Computed values

| Crystal | Case | Method | Remark | Thermochemical threshold Eth(0 K) [eV] |
|---|---|---|---|---|
| gas-phase dissociative electron attachment e⁻ + CrO2H(NMe2) → CrO2(NMe2) + H⁻ | - | ωB97M-V//ωB97X-D3(BJ) | not checked against measurements; unsure, as CCSD(T) disagrees; the double hybrid and the other functionals disagree | 1.48 |
| gas-phase ion-pair formation e⁻ + InMe2Ph → InMePh⁺ + CH3⁻ + e⁻ | - | CCSD(T)//ωB97X-D3(BJ) | not checked against measurements | 8.51 |
| gas-phase dissociative electron attachment e⁻ + Mg(iPr)2 → Mg(iPr)⁻ + iPr | - | ωB97M-V//ωB97X-D3(BJ) | not checked against measurements | 1.20 |
| the gas-phase ion-pair formation e⁻ + BPhCl2 → BCl2⁺ + Ph⁻ + e⁻ | - | PBE0-D3(BJ)//ωB97X-D3(BJ) | not checked against measurements | 11.50 |
| gas-phase dissociative ionization e⁻ + HfEt(NMe2) → HfEt + NMe2⁺ (rearranged) + 2 e⁻ | - | r²SCAN-D4//ωB97X-D3(BJ) | not checked against measurements; the spin-orbit correction may lower a closed shell slightly too much | 9.91 |
| the gas-phase ion-pair formation e⁻ + CoCp(CO)(NCMe) → Co(CO)(NCMe)⁺ + Cp⁻ + e⁻ | NCMe: acetonitrile | B2GP-PLYP-D3(BJ)//ωB97X-D3(BJ) | not checked against measurements; a ground state's spin is unsure | 7.35 |
| the gas-phase dissociative ionization e⁻ + Sb(NEtMe)2(OH) → Sb(NEtMe)2⁺ + OH + 2 e⁻ | - | r²SCAN-D4//ωB97X-D3(BJ) | not checked against measurements | 9.38 |
| the gas-phase dissociative electron attachment e⁻ + TeMe(NiPr2) → Te(NiPr2)⁻ + CH3 | - | B2GP-PLYP-D3(BJ)//ωB97X-D3(BJ) | not checked against measurements | 0.52 |